When YVS$_{4}$ (I4$_{1}$/amd, no. 141) is calculated with PET-OMAD-S (machine-learned potential), the bulk modulus is 57 GPa. We ran DFT-PBEsol on Sc2PdAu3 (P4mm) and found that its formation energy is -0.85 eV per atom. We ran DFT-PBEsol on TiAgAl2 (P4/mmm) and found that its formation energy is -0.28 eV per atom. We ran DFT (LDA) on AgIn$_{2}$AsS$_{2}$ (I$\bar{4}$m2, no. 119) (remark: without LO-TO splitting) and found that its highest zone-center phonon frequency is 300 cm⁻¹. We ran DFT (LDA) on Ge7C (Amm2) (-0.8% biaxial strain in the (001) plane) and found that its density of states within about 0.2 eV of the Fermi level is 0.090 states/eV per atom, its energy relative to the unstrained cell is 1.214 meV/atom and its mean in-plane stress, positive in tension is -1.281 GPa. When TaRhAuMn (I$\bar{4}$m2, no. 119) is calculated with DFT (LDA), the net magnetic moment is 0.00 μB per atom. We ran DFT (r2SCAN) on Al$_{4}$P$_{3}$As (R3m, no. 160) (-1% isotropic strain within the (0001) plane) and found that its energy relative to the unstrained cell is 2.643 meV/atom and its mean in-plane stress, positive in tension is -2.025 GPa. We ran DFT (r2SCAN) on Ba$_{3}$PtAu$_{2}$P$_{3}$ (R32, no. 155) and found that its volume is 25.3 Å³ per atom.